Computed values

Compound; Symmetry; Case; Functional; Hydrolysis reaction energy ΔE for HF generation [eV per H₂O]
PbZn6Pd7F42; #148; anion: F; r2SCAN0; -1.78